DFT results

Compound	Space group	System	Functional	Remark	Result
CaMg8Rh4	I4/mmm, tetragonal	-	DFT-r2SCAN	doubtful: the average over energy may be far from the value at the Fermi level itself, and can even change the other way	electronic DOS in a window of about ±0.4 eV centered on the Fermi energy 0.474 states/eV per atom
Sc2Cu3Ga	R-3m, rhombohedral	silicon replacing gallium (SiGa), substituted fraction x = 1/4	DFT-PBEsol	-	electronic DOS in a window of about ±0.4 eV centered on the Fermi energy 0.815 states/eV per atom
Ti3PtC2	P6_3/mmc, hexagonal	neutral platinum vacancy (VPt), 48-atom simulation cell	HLE17	-	electronic DOS in a window of about ±0.4 eV centered on the Fermi energy 0.658 states/eV per atom
full-Heusler MnCo2Ge	-	lithium replacing manganese (LiMn), substituted fraction x = 1/8	DFT-PBEsol	-	electronic DOS in a window of about ±0.4 eV centered on the Fermi energy 0.444 states/eV per atom; spin polarization around the Fermi energy 62.29 %; total magnetic moment per cell 34.02 μ_B; maximum local spin moment 2.924 μ_B
Fe5Rh	P-3m1, trigonal	neutral iron vacancy (VFe) (site 3 of 3), 36-atom simulation cell	DFT-PBEsol	-	electronic DOS in a window of about ±0.4 eV centered on the Fermi energy 0.920 states/eV per atom; spin polarization around the Fermi energy 1.09 %; total magnetic moment per cell 79 μ_B; maximum local spin moment 2.640 μ_B
LiBa5Nb4O15	R-3m, rhombohedral	-	HISS	-	electronic DOS in a window of about ±0.4 eV centered on the Fermi energy 0.142 states/eV per atom
LaRu2Sb2	P4/nmm, tetragonal	neutral ruthenium vacancy (VRu) (5-fold site), 30-atom simulation cell	DFT-PBEsol	-	electronic DOS in a window of about ±0.4 eV centered on the Fermi energy 0.636 states/eV per atom
SrRh4Ga6	P-6m2, hexagonal	neutral interstitial strontium (Sr_i), 33-atom simulation cell	DFT-r2SCAN	-	electronic DOS in a window of about ±0.4 eV centered on the Fermi energy 0.389 states/eV per atom
SrYCr2O8	I-4m2, tetragonal	-	DFT (LDA)	-	electronic DOS in a window of about ±0.4 eV centered on the Fermi energy 0.504 states/eV per atom; spin polarization around the Fermi energy 37.71 %; maximum local spin moment 0.313 μ_B
ordered Ge0.75Si0.25	R-3, rhombohedral	-	GFN1-xTB (tight binding)	-	electronic DOS in a window of about ±0.4 eV centered on the Fermi energy 0.232 states/eV per atom
ordered PtS0.25SeTe0.75	Cm, monoclinic	neutral antisite sulfur on the platinum sublattice (SPt) (next to 5 Se and 1 Te), 24-atom simulation cell	DFT-HSE06	-	electronic DOS in a window of about ±0.4 eV centered on the Fermi energy 0.169 states/eV per atom
Ca2Cu2AsSb	P-6m2	-	DFT (LDA)	doubtful: the average over energy may be far from the value at the Fermi level itself, and can even change the other way	electronic DOS in a window of about ±0.4 eV centered on the Fermi energy 0.247 states/eV per atom
TaSn3S4Se4	Pm	-	HSE06+D3(BJ)	-	electronic DOS in a window of about ±0.4 eV centered on the Fermi energy 0.197 states/eV per atom
Sc3Au2Cu	P-3m1, trigonal	hafnium replacing scandium (HfSc) (next to 4 Au and 4 Cu), dopant: Hf, 5.56%	WC	-	electronic DOS in a window of about ±0.4 eV centered on the Fermi energy 0.876 states/eV per atom
Ti5Nb5Si6	Amm2, orthorhombic	-	MS-B86bl	-	electronic DOS in a window of about ±0.4 eV centered on the Fermi energy 0.755 states/eV per atom
SrZn3	Pmmn, orthorhombic	magnesium replacing zinc (MgZn) (site 1 of 2), dopant: Mg, 4.17%	DFT-HSE06	-	electronic DOS in a window of about ±0.4 eV centered on the Fermi energy 0.410 states/eV per atom
TiSnNbS6	Cm, monoclinic	bismuth replacing tin (BiSn), dopant: Bi, 16.7%	r²SCAN+D3(BJ)	-	electronic DOS in a window of about ±0.4 eV centered on the Fermi energy 0.310 states/eV per atom
Cr23C6	Fm-3m, cubic	gold replacing chromium (AuCr) (4-fold site), substituted fraction x = 1/23	DFT-PBEsol	-	electronic DOS in a window of about ±0.4 eV centered on the Fermi energy 0.866 states/eV per atom
Sc2V2Ge2N	I4/mmm, tetragonal	tin replacing germanium (Sn_Ge), substituted fraction x = 1/10	DFT-HSE06	doubtful: the cell isn't fully relaxed	electronic DOS in a window of about ±0.4 eV centered on the Fermi energy 0.395 states/eV per atom
Y2PtPd5	Pbam, orthorhombic	neutral antisite platinum on the yttrium sublattice (PtY), 32-atom simulation cell	DFT-HSE06	-	electronic DOS in a window of about ±0.4 eV centered on the Fermi energy 0.397 states/eV per atom
Ti3Al2	R-3m, rhombohedral	hafnium replacing titanium (HfTi) (next to 7 Al and 7 Ti), substituted fraction x = 1/21	r²SCAN+rVV10	-	electronic DOS in a window of about ±0.4 eV centered on the Fermi energy 0.631 states/eV per atom; spin polarization around the Fermi energy -9.55 %; total magnetic moment per cell 10.1 μ_B; maximum local spin moment 0.870 μ_B
Ni3CuO	Pm-3m, cubic	-	r²SCAN+rVV10	-	electronic DOS in a window of about ±0.4 eV centered on the Fermi energy 0.994 states/eV per atom
MoCr2	P63/mmc	neutral C interstitial, 36-atom cell	DFT-HSE06	-	electronic DOS in a window of about ±0.4 eV centered on the Fermi energy 0.728 states/eV per atom
Mg14GaSn	P-6m2	neutral Mg interstitial, 32-atom cell	HISS	-	electronic DOS in a window of about ±0.4 eV centered on the Fermi energy 0.332 states/eV per atom